PBEsol run on RbKCuAuCl2Br4 (I-4m2) finished: ΔH_mix relative to Rb₂CuAuCl₂Br₄ (I4/mmm) and K₂CuAuCl₂Br₄ (I4/mmm) = 0.216 meV atom⁻¹